Calculated properties

tetragonal YNbCo4B4 in P4/mmm; DFT (r2SCAN); B 2p orbital occupancy per atom: 2.6; EF-referenced center of mass of the occupied B 2p partial DOS: -3.78 eV
orthorhombic CsCdZnF6 in Imma; DFT (r2SCAN); Cs 5p orbital occupancy per atom: 6.0; EF-referenced center of mass of the occupied Cs 5p partial DOS: -5.08 eV; Cd 4d orbital occupancy per atom: 9.9; EF-referenced center of mass of the occupied Cd 4d partial DOS: -5.23 eV; Zn 3d orbital occupancy per atom: 9.7; EF-referenced center of mass of the occupied Zn 3d partial DOS: -4.39 eV
Y2TiGe2 in P4/mbm; DFT (r2SCAN); Ge 4p orbital occupancy per atom: 3.1; EF-referenced center of mass of the occupied Ge 4p partial DOS: -2.47 eV
trigonal BaGaSnH in P3m1; DFT (r2SCAN); Sn 5s orbital occupancy per atom: 1.4; occupied Sn 5s band centre relative to the VBM: -7.14 eV; Sn 5p orbital occupancy per atom: 3.3; occupied Sn 5p band centre relative to the VBM: -1.78 eV; H 1s orbital occupancy per atom: 1.2; occupied H 1s band centre relative to the VBM: -4.56 eV